First-principles data

| compound | system | functional | remark | result |
|---|---|---|---|---|
| cyclo[C(CH2CH3)CH(O)CHCHCHCH]* → cyclo[C(CH2CH2)CH(O)CHCHCHCH]* + H* on Ru(10-15) | - | optB88-vdW//rev-vdW-DF2 | the same calculation in rev-vdW-DF2 missed its lab check | forward barrier Ea,fwd, referenced to the adsorbed reactant 0.53 eV |
| the reaction Al(Me-amd)I* → Al(Me-amd)* + I* on Al/Co-terminated CoAl(110) | Me-amd: N,N'-dimethylacetamidinate | rev-vdW-DF2 | this method missed its lab check; a bond is so stretched that an adsorbate may be little more than its pieces | forward barrier Ea,fwd, referenced to the adsorbed reactant 0.17 eV |
| the reaction Rh(Me-amd)* → Rh* + Me-amd* on Rh(111) | Me-amd: N,N'-dimethylacetamidinate | RPBE//rev-vdW-DF2 | the saddle has no imaginary mode on a rigid slab | forward barrier Ea,fwd, referenced to the adsorbed reactant 0.05 eV |
| reaction Ta(N(CH3)2)2(NH3)* → Ta(HN(CH3)2)(N(CH3)2)(NH2)* on N-terminated ε-TaN(10-11) | - | RPBE//rev-vdW-DF2 | - | forward barrier Ea,fwd, referenced to the adsorbed reactant 0.85 eV |
| the reaction Al(CH3)2ClI* → Al(CH3)2I* + Cl* on Al/Sc-terminated Al3Sc(111) | - | rev-vdW-DF2 | this method missed its lab check | forward barrier Ea,fwd, referenced to the adsorbed reactant 0.29 eV |
| decomposition of CH3NCH* into CH2NCH* and H* over Ni/Si-terminated NiSi(010) (lattice constants ordered b < a < c) | - | r2SCAN+rVV10//rev-vdW-DF2 | the same calculation in rev-vdW-DF2 missed its lab check | forward barrier Ea,fwd, referenced to the adsorbed reactant 0.71 eV |
| dissociation of adsorbed HfCl2 into adsorbed HfCl and Cl on the Hf/N-terminated HfN(100) surface | - | r2SCAN+rVV10//rev-vdW-DF2 | the same calculation in rev-vdW-DF2 missed its lab check | forward barrier Ea,fwd, referenced to the adsorbed reactant 1.34 eV |
| the reaction SiBr2I2* → SiBr2I* + I* on Si-terminated C54-TiSi2(111) | - | rev-vdW-DF2 | this method missed its lab check | forward barrier Ea,fwd, referenced to the adsorbed reactant 0.12 eV; transition-state energy referenced to the vapour-phase reactant -0.56 eV |
| reaction MoH2(EtCp)* → MoH(EtCp)* + H* on Mo(110) | - | RPBE//rev-vdW-DF2 | the top lies below the separated reactants or products | forward barrier Ea,fwd, referenced to the adsorbed reactant 0.41 eV |
| SiI3N(CH3)2(ads) → N(CH3)2(ads) + SiI3(ads) on TaSi2(10-12) with Si termination | - | rev-vdW-DF2 | this method missed its lab check; only an estimate, as no saddle converged; further bonds break past the saddle | forward barrier Ea,fwd, referenced to the adsorbed reactant 0.07 eV; transition-state energy referenced to the vapour-phase reactant -0.88 eV |
| I loss from SiIOH* to give SiOH* and I* on the Si-terminated (10-11) facet of hexagonal-phase MoSi2 | - | optB88-vdW//rev-vdW-DF2 | the same calculation in rev-vdW-DF2 missed its lab check; the saddle has no imaginary mode on a rigid slab; the barrier may be too low, as DFT didn't follow the whole path | forward barrier Ea,fwd, referenced to the adsorbed reactant 0.35 eV |
| splitting of SiF3CH3* into co-products CH3* and SiF3* on the (111) face of iridium | - | r2SCAN+rVV10//rev-vdW-DF2 | the same calculation in rev-vdW-DF2 missed its lab check; a much lower path may exist; DFT didn't follow the whole path | forward barrier Ea,fwd, referenced to the adsorbed reactant 1.02 eV; transition-state energy referenced to the vapour-phase reactant 0.60 eV |